First-principles data

When the gas-phase reaction [Mo(OiPr)4]2 → 2 Mo(OiPr)4 is calculated with PBE0-D3(BJ) (remark: not checked against measurements; a ground state's spin is unsure), the ΔH_diss at 298 K is 184.4 kJ mol⁻¹ and the ΔS_rxn at 298 K and 1 bar is 273 J/(mol K). We ran r2SCAN+rVV10//rev-vdW-DF2 on the CH₃CH* → CH₂CH* + H* step on the Si-terminated PtSi(011) slab (axes b < a < c) (remark: not checked against measurements) and found that its ΔE of reaction with adsorbates at infinite separation is -0.64 eV. We ran B3LYP-D4/C-PCM on the first transition state in the aqueous cleavage of the Si-N bond of Si(NHSiH3)2F-NHSiH3 (a cluster model of silicon nitride) by F⁻ (3 further explicit waters, etchant at 1 mol/L, associative path; at this point: Si-O forms and H transfer) and found that its Si-N bond distance (bond to the leaving group) is 1.716 angstrom, its abs(ν_imag) is 82 cm⁻¹, its forming Si–O bond distance is 2.479 angstrom and its angle between the forming bond and the leaving-group bond is 81 °. When the reaction Ru(tmm)(CO)3 → Ru(tmm)(CO)2* + CO* (Ru(tmm)(CO)3 = tricarbonyl(trimethylenemethane)ruthenium) at a full inhibitor layer of butanethiol (bound by BuSH → C4H9S* + ½ H2; 6.1 per nm²) on clean copper (111) surface (cell footprint 1.48 nm², gas pressure set to 10 Pa) is calculated with transition-state theory on rev-vdW-DF2//r2SCAN+rVV10 (remark: not checked against measurements; a structure isn't fully relaxed; a surface atom is drawn up, over an unknown barrier; from a constrained structure, not a true saddle; the inhibitors move aside, over an unknown barrier; with estimated vibrations), the activation energy of the reaction from the adsorbed state, from the local Arrhenius slope at 250 °C is 4.07 eV, the lg(k/s⁻¹) for the reaction starting from the adsorbed state, 250 °C is -26.2 and the log10 of the probability of reaction per gas-surface collision at 250 °C is -42.2. When vanadium in an interstitial position in germanium (total magnetization (μB): 3 for q = +2, 4 for q = +1) is calculated with DD-r2SCAN, the ΔQ (+2/+1) is 0.67 amu^½ Å and the largest atom displacement on changing charge state, +2/+1 is 0.02 angstrom. We ran r2SCAN ΔSCF on the Zr_{La} defect in hexagonal lanthanum oxide (space group P3̄m1, No. 164) (charge +1, atom: O with 1 Zr at 2.06 Å, 3 La at 2.41 to 2.44 Å and 1 O at 2.63 Å, 2.1 Å from the defect) (remark: such values missed their lab check) and found that its O 1s core-level shift relative to the same site in the perfect crystal is 0.50 eV, its O 1s XPS chemical shift vs. the mean of all oxygen sites in the defect-free crystal is 0.63 eV, its initial-state contribution to the O 1s core-level shift relative to the same site in the perfect crystal is 0.42 eV and its final-state term of the O 1s CLS (referenced to the equivalent site in the defect-free bulk) is 0.08 eV. We ran harmonic transition-state theory on optB88-vdW//rev-vdW-DF2 on SiCl₃I* dissociation into SiCl₃* and I* on the Si-terminated C49-TiSi₂(021) surface (a < c < b) (remark: the same calculation in rev-vdW-DF2 missed its lab check on barriers) and found that its log10 of the forward rate coefficient in s⁻¹ at 200 °C is 11.2, its log10 of the forward rate coefficient in s⁻¹ at 300 °C is 11.5, its log10 of the forward rate coefficient in s⁻¹ at 400 °C is 11.7, its log10 kb (s⁻¹ per site, unit coverages) at 300 °C is -0.9 and its log10 of the reaction probability per incident gas molecule at 300 °C is -0.9. We ran HSE06 hybrid DFT on V_C near the interface of SiO₂ on the polar faces of 4H-SiC (site bound to 4 Si in 4H-SiC, 6.4 Å from interface 1, where its (0001) silicon face meets SiO₂) (remark: one site in one model; this method missed its lab check; includes rebonding) and found that its Franck–Condon level for 0 → -1 above the valence band top of 4H-SiC is 3.26 eV, its ionic relaxation energy in charge state -1 after a vertical transition from charge state 0 is 0.56 eV, its Franck–Condon level for -1 → 0 above the valence band top of 4H-SiC is 1.98 eV, its ionic relaxation energy in charge state 0 after a vertical transition from charge state -1 is 0.72 eV and its ΔQ (0/-1) is 2.2 amu^½ Å. We ran optB88-vdW//rev-vdW-DF2 on SiH₂Cl₂* → SiHCl₂* + H* on the Si-terminated Mo₅Si₃(110) surface (remark: the same calculation in rev-vdW-DF2 missed its lab check; the barrier may be too low, as DFT didn't follow the whole path; it probably has a faster way to split) and found that its Ea from the adsorbed reactant is 0.00 eV and its ETS relative to the gas-phase reactant is -1.27 eV. We ran LAK ΔSCF on r2SCAN geometries on a Zn atom (with a share of the trapped electrons; neighbours O at 1.97, 2.04 and 2.12 Å; nearest metal Ga at 2.42 Å; 1.68 Å from the defect) at an O vacancy (charge 0; the missing O was bonded to 1 In, 1 Ga and 1 Zn; nearest metals Zn at 1.7 Å, Ga at 1.7 Å, In at 2.5 Å, Ga at 2.6 Å and In at 2.9 Å) in amorphous InGaZnO4 (remark: not checked against measurements; a learned potential made the glass; includes a lasting rearrangement of the glass) and found that its Zn 2p chemical shift in binding energy, referenced to the average of all Zn sites in the defect-free film is -0.31 eV. We ran HSE06 on r2SCAN geometries on an O atom (bonded to 3 In at 2.06 to 2.10 Å) in amorphous mixed oxide of indium, gallium and zinc in the atomic proportions 2:2:1 (quenched sample no. 1, free of defects) (remark: such values missed their lab check; a learned potential made the glass) and found that its ¹⁷O C_Q is 5.25 MHz. When holes self-trapped as a peroxide in the +2 charge state in amorphous gallium zinc oxide (Ga:Zn atomic ratio 5:1) (on atoms within a few Å of an O site at the top of the valence band, originally bonded to Zn at 1.89 Å, Ga at 1.90 Å, Zn at 1.95 Å, Fermi level at the conduction band minimum, against the perfect film) is calculated with r2SCAN meta-GGA (remark: a learned potential made the glass; not checked against measurements, and a related check on crystals missed; one site in one model; the holes would rather be in the valence band), the E_form, charge state +2 is 4.52 eV.